## La3YS6 (space group R-3)
r2SCAN+rVV10 results
heat of formation: -2.46 eV per atom

## ordered Hg0.8Cd0.2Se (space group I-4m2)
HSE06 hybrid DFT results
heat of formation: -0.41 eV per atom

## ordered Ba0.2Sr0.8O (space group C2/m)
r2SCANh results
heat of formation: -2.91 eV per atom

## W3P (space group I-42m)
r2SCAN meta-GGA results
heat of formation: -0.11 eV per atom

## post-perovskite NaIrO3
r2SCAN meta-GGA results
heat of formation: -1.19 eV per atom

## Ba2Bi2O5 (space group P2_1/c)
r2SCAN+rVV10 results
heat of formation: -2.16 eV per atom

## ZrAgZn (space group P63/mmc)
r2SCAN meta-GGA results
heat of formation: -0.19 eV per atom

## CoSeCl (space group C2/m)
r2SCAN+rVV10 results
heat of formation: -0.65 eV per atom

## MgZnSiTe4 (space group I-4)
r2SCAN meta-GGA results
heat of formation: -0.48 eV per atom

## langasite-type Ca3Al3TaSi2O14
HSE06 hybrid DFT results
heat of formation: -3.15 eV per atom

## BaYZn3GaO7 (space group P6_3mc)
r2SCAN meta-GGA results
heat of formation: -2.41 eV per atom

## La3Sc5O12 (space group Ia-3d)
r2SCAN meta-GGA results
heat of formation: -3.76 eV per atom

## Mn6Fe7 (space group I4/mmm)
r2SCAN meta-GGA results
heat of formation: 0.03 eV per atom

## MgNi3Si2 (space group P6_3/mmc)
r2SCAN meta-GGA results
heat of formation: -0.47 eV per atom

## MgTi3Co4 (space group R-3m)
r2SCAN meta-GGA results
heat of formation: -0.30 eV per atom

## YAgTe2 (space group P-421m)
r2SCAN meta-GGA results
heat of formation: -1.09 eV per atom

## Pr5GeSi2 (space group I4/mcm)
r2SCAN meta-GGA results
heat of formation: -0.71 eV per atom

## Ni15RhGe4 (space group P4/mmm)
r2SCAN meta-GGA results
heat of formation: -0.17 eV per atom

## Zr4NbN4 (space group I4/m)
r2SCAN meta-GGA results
heat of formation: -1.68 eV per atom

## Ti5TaN6 (space group C2/m)
r2SCAN meta-GGA results
heat of formation: -1.81 eV per atom

## Sc2TiN3 (space group P-3m1)
r2SCAN meta-GGA results
heat of formation: -2.11 eV per atom

## KNaNb2O6 (space group Pm)
r2SCAN meta-GGA results
heat of formation: -2.76 eV per atom

## NaMn2Ge2 (space group I4/mmm)
r2SCAN meta-GGA results
heat of formation: -0.17 eV per atom

## ordered In0.75Al0.25Sb (space group P-43m)
r2SCAN+rVV10 results
heat of formation: -0.01 eV per atom